the W deposition reaction WF6(g) + 3/2 (CH3)3CNH2(g) → W(s) + 9/8 CH3C(CH2)CH3(g) + 3/2 HCN(g) + 6 HF(g) was studied in rev-vdW-DF2 (remark: this method missed its lab check, putting depositions too far uphill), where its electronic energy of reaction equals 7.38 eV, its Gibbs free energy of reaction at 200 °C and 1 bar partial pressure of each gas equals 2.59 eV, its Gibbs free energy of reaction at 300 °C and 1 bar partial pressure of each gas equals 1.69 eV and its Gibbs free energy of reaction at 400 °C and 1 bar partial pressure of each gas equals 0.78 eV.
the reaction 1/3 [CuI]3(g) + BH3(g) → Cu(s) + BH2I(g) + 1/2 H2(g) was studied in r2SCAN+rVV10//rev-vdW-DF2 (remark: this method missed its lab check, putting depositions too far uphill), where its electronic energy of reaction equals -0.68 eV, its Gibbs free energy of reaction at 200 °C and 1 bar partial pressure of each gas equals -0.74 eV, its Gibbs free energy of reaction at 300 °C and 1 bar partial pressure of each gas equals -0.75 eV and its Gibbs free energy of reaction at 400 °C and 1 bar partial pressure of each gas equals -0.76 eV.
the reaction Ti(CH3)2Cp2(g) + SiHCl3(g) + 5 H2(g) → TiSi(s) + 6 C2H4(g) + 3 HCl(g) was studied in optB88-vdW//rev-vdW-DF2 (remark: this method missed its lab check, putting depositions too far uphill), where its electronic energy of reaction equals 3.52 eV, its Gibbs free energy of reaction at 200 °C and 1 bar partial pressure of each gas equals 1.85 eV, its Gibbs free energy of reaction at 300 °C and 1 bar partial pressure of each gas equals 1.41 eV and its Gibbs free energy of reaction at 400 °C and 1 bar partial pressure of each gas equals 1.00 eV.
Within r2SCAN+rVV10//rev-vdW-DF2, the reaction 5 Ti(N(CH3)2)2Cl2(g) + 11 Si2Cl6(g) → Ti5Si3(s) + 19 SiCl4(g) + 10 CH3NCH2(g) + 5 H2(g) (remark: this method missed its lab check, putting depositions too far uphill) is found to have an electronic energy of reaction of 17.11 eV, a Gibbs free energy of reaction at 200 °C and 1 bar partial pressure of each gas of 4.51 eV, a Gibbs free energy of reaction at 300 °C and 1 bar partial pressure of each gas of 2.35 eV and a Gibbs free energy of reaction at 400 °C and 1 bar partial pressure of each gas of 0.20 eV.
the reaction 2 Ru(Me-amd)2(CO)2(g) + 3/2 Si2H6(g) → Ru2Si3(s) + 4 CH3NCCH2(g) + 4 HCN(g) + 4 CO(g) + 21/2 H2(g) (Me-amd: N,N'-dimethylacetamidinate) was studied in RPBE//rev-vdW-DF2 (remark: this method missed its lab check, putting depositions too far uphill), where its electronic energy of reaction equals 11.51 eV, its Gibbs free energy of reaction at 200 °C and 1 bar partial pressure of each gas equals -3.29 eV, its Gibbs free energy of reaction at 300 °C and 1 bar partial pressure of each gas equals -5.89 eV and its Gibbs free energy of reaction at 400 °C and 1 bar partial pressure of each gas equals -8.49 eV.
Within r2SCAN+rVV10//rev-vdW-DF2, the reaction Ru(Me-amd)2(CO)2(g) + HCHO(g) → Ru(s) + 2 C2H2(g) + 4 HCN(g) + 3 CO(g) + 6 H2(g) (Me-amd: N,N'-dimethylacetamidinate) (remark: this method missed its lab check, putting depositions too far uphill) is found to have an electronic energy of reaction of 15.84 eV, a Gibbs free energy of reaction at 200 °C and 1 bar partial pressure of each gas of 5.25 eV, a Gibbs free energy of reaction at 300 °C and 1 bar partial pressure of each gas of 3.44 eV and a Gibbs free energy of reaction at 400 °C and 1 bar partial pressure of each gas of 1.61 eV.
Within rev-vdW-DF2, the reaction 11 HfCpCl3(g) + 1/2 Si2Cl6(g) → Hf2Si(s) + 9 HfCl4(g) + 55/2 C2H2(g) (remark: this method missed its lab check, putting depositions too far uphill) is found to have an electronic energy of reaction of 69.06 eV, a Gibbs free energy of reaction at 200 °C and 1 bar partial pressure of each gas of 46.49 eV, a Gibbs free energy of reaction at 300 °C and 1 bar partial pressure of each gas of 42.36 eV and a Gibbs free energy of reaction at 400 °C and 1 bar partial pressure of each gas of 38.21 eV.
the reaction NiCp(NO)(g) + 5 O2(g) → Ni(s) + 5 CO2(g) + 3/2 H2(g) + 1/2 N2(g) + H2O(g) was studied in rev-vdW-DF2 (remark: this method missed its lab check, putting depositions too far uphill), where its electronic energy of reaction equals -22.68 eV, its Gibbs free energy of reaction at 200 °C and 1 bar partial pressure of each gas equals -23.88 eV, its Gibbs free energy of reaction at 300 °C and 1 bar partial pressure of each gas equals -24.10 eV and its Gibbs free energy of reaction at 400 °C and 1 bar partial pressure of each gas equals -24.33 eV.
the reaction Cu(hfac)(vtms)(g) + 7/2 [AlH(CH3)2]2(g) → CuAl2(s) + Al(hfac)(CH3)2(g) + 4 Al(CH3)3(g) + vtms(g) + 7/2 H2(g) (hfac: hexafluoroacetylacetonate, vtms: vinyltrimethylsilane, SiC5H12) was studied in rev-vdW-DF2 (remark: this method missed its lab check, putting depositions too far uphill), where its electronic energy of reaction equals -0.20 eV, its Gibbs free energy of reaction at 200 °C and 1 bar partial pressure of each gas equals -3.89 eV, its Gibbs free energy of reaction at 300 °C and 1 bar partial pressure of each gas equals -4.60 eV and its Gibbs free energy of reaction at 400 °C and 1 bar partial pressure of each gas equals -5.31 eV.
Within rev-vdW-DF2, the reaction Zr(N(CH3)2)3Cp(g) + 2 SiH3CH3(g) → ZrSi2(s) + 3 CH3NCH2(g) + 7/2 C2H4(g) + 3 H2(g) (remark: this method missed its lab check, putting depositions too far uphill) is found to have an electronic energy of reaction of 5.49 eV, a Gibbs free energy of reaction at 200 °C and 1 bar partial pressure of each gas of 0.71 eV, a Gibbs free energy of reaction at 300 °C and 1 bar partial pressure of each gas of -0.19 eV and a Gibbs free energy of reaction at 400 °C and 1 bar partial pressure of each gas of -1.09 eV.
the reaction HfI4(g) + 4 SiH2Cl2(g) → HfSi2(s) + 2 SiI2(g) + 8 HCl(g) was studied in rev-vdW-DF2 (remark: this method missed its lab check, putting depositions too far uphill), where its electronic energy of reaction equals 9.02 eV, its Gibbs free energy of reaction at 200 °C and 1 bar partial pressure of each gas equals 5.71 eV, its Gibbs free energy of reaction at 300 °C and 1 bar partial pressure of each gas equals 5.07 eV and its Gibbs free energy of reaction at 400 °C and 1 bar partial pressure of each gas equals 4.42 eV.
Within optB88-vdW//rev-vdW-DF2, the reaction MoCp(CO)2(NO)(g) + 8/3 O3(g) → Mo(s) + 4 CO2(g) + 3 CO(g) + 5/2 H2(g) + 1/2 N2(g) (remark: this method missed its lab check, putting depositions too far uphill) is found to have an electronic energy of reaction of -17.98 eV, a Gibbs free energy of reaction at 200 °C and 1 bar partial pressure of each gas of -22.55 eV, a Gibbs free energy of reaction at 300 °C and 1 bar partial pressure of each gas of -23.40 eV and a Gibbs free energy of reaction at 400 °C and 1 bar partial pressure of each gas of -24.24 eV.
the reaction NiCp2(g) + 3 Al(N(CH3)2)3(g) → NiAl3(s) + 9 CH3NCH2(g) + 5 C2H2(g) + 9/2 H2(g) was studied in rev-vdW-DF2 (remark: this method missed its lab check, putting depositions too far uphill), where its electronic energy of reaction equals 20.98 eV, its Gibbs free energy of reaction at 200 °C and 1 bar partial pressure of each gas equals 8.25 eV, its Gibbs free energy of reaction at 300 °C and 1 bar partial pressure of each gas equals 6.01 eV and its Gibbs free energy of reaction at 400 °C and 1 bar partial pressure of each gas equals 3.75 eV.
the reaction CoCp(CO)2(g) + 5/14 (CH3)3CNH2(g) → Co(s) + 15/14 CpH(g) + 5/14 CH3C(CH2)NH2(g) + 2 CO(g) was studied in r2SCAN+rVV10//rev-vdW-DF2 (remark: this method missed its lab check, putting depositions too far uphill), where its electronic energy of reaction equals 2.42 eV, its Gibbs free energy of reaction at 200 °C and 1 bar partial pressure of each gas equals 0.76 eV, its Gibbs free energy of reaction at 300 °C and 1 bar partial pressure of each gas equals 0.45 eV and its Gibbs free energy of reaction at 400 °C and 1 bar partial pressure of each gas equals 0.15 eV.
Within rev-vdW-DF2, the reaction Co(CH2CHCH2)(CO)3(g) + Si2Cl6(g) + 2 H2(g) → CoSi2(s) + 3/2 C2H2(g) + 3 CO(g) + 6 HCl(g) (remark: this method missed its lab check, putting depositions too far uphill) is found to have an electronic energy of reaction of 8.91 eV, a Gibbs free energy of reaction at 200 °C and 1 bar partial pressure of each gas of 3.94 eV, a Gibbs free energy of reaction at 300 °C and 1 bar partial pressure of each gas of 3.01 eV and a Gibbs free energy of reaction at 400 °C and 1 bar partial pressure of each gas of 2.09 eV.
Within optB88-vdW//rev-vdW-DF2, the reaction Sc(acac)3(g) + SiH3CH3(g) → ScSi(s) + 9/4 CH3C(O)CHCCH2(g) + 15/4 CO(g) + 19/4 H2(g) + CH4(g) (acac: acetylacetonate) (remark: this method missed its lab check, putting depositions too far uphill) is found to have an electronic energy of reaction of 14.46 eV, a Gibbs free energy of reaction at 200 °C and 1 bar partial pressure of each gas of 6.34 eV, a Gibbs free energy of reaction at 300 °C and 1 bar partial pressure of each gas of 4.91 eV and a Gibbs free energy of reaction at 400 °C and 1 bar partial pressure of each gas of 3.47 eV.
Within r2SCAN+rVV10//rev-vdW-DF2, the reaction 5 MoI4(g) + 3 SiHCl3(g) + 3 H2(g) -> Mo5Si3(s) + 10 I2(g) + 9 HCl(g), per formula unit of Mo5Si3 (remark: this method missed its lab check, putting depositions too far uphill) is found to have an electronic energy of reaction of 11.50 eV, a Gibbs free energy of reaction at 200 °C and 1 bar partial pressure of each gas of 7.05 eV, a Gibbs free energy of reaction at 300 °C and 1 bar partial pressure of each gas of 6.17 eV and a Gibbs free energy of reaction at 400 °C and 1 bar partial pressure of each gas of 5.31 eV.
Within optB88-vdW//rev-vdW-DF2, the reaction Mo(N(CH3)2)4(g) + 4 Si2Cl6(g) → MoSi2(s) + 6 SiCl4(g) + 4 CH3NCH2(g) + 2 H2(g) (remark: this method missed its lab check, putting depositions too far uphill) is found to have an electronic energy of reaction of 2.09 eV, a Gibbs free energy of reaction at 200 °C and 1 bar partial pressure of each gas of -3.11 eV, a Gibbs free energy of reaction at 300 °C and 1 bar partial pressure of each gas of -4.02 eV and a Gibbs free energy of reaction at 400 °C and 1 bar partial pressure of each gas of -4.93 eV.
Within rev-vdW-DF2, the reaction ScCp3(g) + 3/2 [AlI3]2(g) + 6 H2(g) → Al3Sc(s) + 3 CpH(g) + 9 HI(g) (remark: this method missed its lab check, putting depositions too far uphill) is found to have an electronic energy of reaction of 11.05 eV, a Gibbs free energy of reaction at 200 °C and 1 bar partial pressure of each gas of 8.06 eV, a Gibbs free energy of reaction at 300 °C and 1 bar partial pressure of each gas of 7.48 eV and a Gibbs free energy of reaction at 400 °C and 1 bar partial pressure of each gas of 6.91 eV.
Within RPBE//rev-vdW-DF2, the reaction 2 NiCp(NO)(g) + 5 [Al(CH3)2Cl]2(g) + 25/2 H2(g) → Ni2Al3(s) + 2 AlCp(g) + 5 Al(CH3)Cl2(g) + 15 CH4(g) + 2 NH3(g) + 2 H2O(g) (remark: this method missed its lab check, putting depositions too far uphill) is found to have an electronic energy of reaction of -12.66 eV, a Gibbs free energy of reaction at 200 °C and 1 bar partial pressure of each gas of -15.15 eV, a Gibbs free energy of reaction at 300 °C and 1 bar partial pressure of each gas of -16.02 eV and a Gibbs free energy of reaction at 400 °C and 1 bar partial pressure of each gas of -16.81 eV.
the reaction 2 MoF5(g) + 10/3 (CH3)2NNH2(g) → Mo2N(s) + 10/3 CH3NCH2(g) + 7/6 N2(g) + 10 HF(g) was studied in RPBE//rev-vdW-DF2 (remark: this method missed its lab check, putting depositions too far uphill), where its electronic energy of reaction equals 1.60 eV, its Gibbs free energy of reaction at 200 °C and 1 bar partial pressure of each gas equals -5.08 eV, its Gibbs free energy of reaction at 300 °C and 1 bar partial pressure of each gas equals -6.32 eV and its Gibbs free energy of reaction at 400 °C and 1 bar partial pressure of each gas equals -7.58 eV.
the reaction Zr(CH3O)(MeCp)2(CH3)(g) + 11/4 [Al(CH3)2Cl]2(g) → ZrAl3(s) + 2/3 Al(CH3)3(g) + 11/6 AlCl3(g) + 11/3 cyclo[C(CH2)CHCHCHCH](g) + CO(g) + 25/2 H2(g) was studied in optB88-vdW//rev-vdW-DF2 (remark: this method missed its lab check, putting depositions too far uphill), where its electronic energy of reaction equals 17.46 eV, its Gibbs free energy of reaction at 200 °C and 1 bar partial pressure of each gas equals 5.90 eV, its Gibbs free energy of reaction at 300 °C and 1 bar partial pressure of each gas equals 4.01 eV and its Gibbs free energy of reaction at 400 °C and 1 bar partial pressure of each gas equals 2.11 eV.
the reaction 11/3 Ni2Al3(s) + Ni(acac)2(g) → 4/3 Al2O3(s) + 25/3 NiAl(s) + 13/2 C(s) + 7/2 CH4(g) (acac: acetylacetonate) was studied in optB88-vdW//rev-vdW-DF2 (remark: this method missed its lab check, putting depositions too far uphill), where its electronic energy of reaction equals -16.30 eV, its Gibbs free energy of reaction at 200 °C and 1 bar partial pressure of each gas equals -17.53 eV, its Gibbs free energy of reaction at 300 °C and 1 bar partial pressure of each gas equals -17.73 eV and its Gibbs free energy of reaction at 400 °C and 1 bar partial pressure of each gas equals -17.92 eV.
the reaction Mo(CO)6(g) + NH3(g) → MoN(s) + 6 CO(g) + 3/2 H2(g) was studied in optB88-vdW//rev-vdW-DF2 (remark: this method missed its lab check, putting depositions too far uphill), where its electronic energy of reaction equals 4.69 eV, its Gibbs free energy of reaction at 200 °C and 1 bar partial pressure of each gas equals 0.51 eV, its Gibbs free energy of reaction at 300 °C and 1 bar partial pressure of each gas equals -0.23 eV and its Gibbs free energy of reaction at 400 °C and 1 bar partial pressure of each gas equals -0.96 eV.